Computed values

| crystal | space group | case | method | density of states within about 0.4 eV of the Fermi level [states/eV per atom] | spin polarisation near the Fermi level [%] | net spin moment of the cell [μB] | largest spin moment on one atom [μB] |
|---|---|---|---|---|---|---|---|
| Fe13Ge3 | Pm-3m | Al substituting for Fe (site 2 of 4), 1 in 26 | r²SCAN | 0.715 | -49.21 | 61.86 | 2.859 |